Q: What does GGA-PBEsol give for Bi substituting for S in a sheet of GaS (1 in 18) (remark: doubtful)?
A: The work function is 5.5 eV.

Q: What does GGA-PBE give for WGe2(001) surface (I4/mmm) (slab thickness = 12.3 Å)?
A: The work function is 4.5 eV.

Task: estimate the GGA-PBE result for B2 AlRh(110) surface (Pm-3m) (slab thickness = 10.6 Å).
Answer: work function 4.8 eV

Task: estimate the vdW-DF-cx result for the (101) surface of Zr4CuHg (P4/mmm) (9.3 Å film).
Answer: work function 2.7 eV

Task: estimate the GGA-PBEsol result for Nb2TaC3(10-10) surface (P-3m1) (slab thickness = 10.9 Å).
Answer: work function 4.1 eV

Q: What does rSCAN give for marcasite FeTe2(010) surface (Pnnm) (slab thickness = 15.4 Å) (remark: doubtful)?
A: The work function is 4.9 eV.

Task: estimate the MS2 result for hexagonal close-packed Lu(0001) surface (slab thickness = 16.4 Å).
Answer: work function 3.5 eV
Measurements on Lu (hcp, P63/mmc) find a work function of 3.3 eV.

Task: estimate the r2SCAN meta-GGA result for ThCr2Si2-type Ru2BaAs2(101) surface (I4/mmm) (slab thickness = 7.9 Å).
Answer: work function 4.2 eV

Q: What does r2SCAN meta-GGA give for a slab model of the (110) surface of NbO (~8 Å thick, outermost Nb replaced by W)?
A: The work function is 4.3 eV.

Task: estimate the GGA-PBE result for V(110) surface (Im-3m) (slab thickness = 10.6 Å).
Answer: work function 4.8 eV
Experiment gives V (Im-3m) a work function of 4.11 eV (approximate, photoelectric threshold).

Task: estimate the r2SCAN meta-GGA result for Cu5Ni(100) surface (C2/m) (slab thickness = 6.1 Å).
Answer: work function 4.9 eV

Q: What does r2SCAN meta-GGA give for TiYGe(100) surface (P4/nmm) (slab thickness = 4.0 Å)?
A: The work function is 3.3 eV.

Task: estimate the GGA-PBE result for CuAl2(10-10) surface (P-3m1) (slab thickness = 10.0 Å).
Answer: work function 4.2 eV

Task: estimate the AM05 result for a neutral N vacancy in a sheet of ZrNCl (24-atom cell) (remark: doubtful).
Answer: work function 4.6 eV

Q: What does GGA-PBEsol give for Zr2N(100) surface (P4_2/mnm) (slab thickness = 10.7 Å)?
A: The work function is 3.4 eV.

Task: estimate the GGA-PBEsol result for CoRuSi2(100) surface (P2_1) (slab thickness = 4.6 Å).
Answer: work function 4.7 eV

Task: estimate the GGA-PBEsol result for ordered Zr0.5Ti0.5C(010) surface (Pmmn) (slab thickness = 9.0 Å).
Answer: work function 4.2 eV

Q: What does GGA-PBEsol give for MoAs2(100) surface (C2/m) (slab thickness = 15.8 Å)?
A: The work function is 4.5 eV.

Task: estimate the r2SCAN meta-GGA result for IrTiSi2(010) surface (P2_1/m) (slab thickness = 6.0 Å).
Answer: work function 4.7 eV

Q: What does r2SCAN meta-GGA give for SnCu3(0001) surface (P6_3/mmc) (slab thickness = 8.5 Å) (remark: doubtful)?
A: The work function is 4.6 eV.

Q: What does WC give for a neutral Al-on-Sb antisite in a sheet of AlSb (36-atom cell)?
A: The work function is 4.0 eV.

Q: What does DFT-LDA give for a slab model of the (110) surface of InAu2Sc (~7 Å thick)?
A: The work function is 4.5 eV.

Q: What does DFT-LDA give for α-MoGe2(100) surface (slab thickness = 6.3 Å)?
A: The work function is 4.9 eV.

Q: What does DFT-LDA give for Al3Ru2(001) surface (I4/mmm) (slab thickness = 14.3 Å)?
A: The work function is 3.4 eV.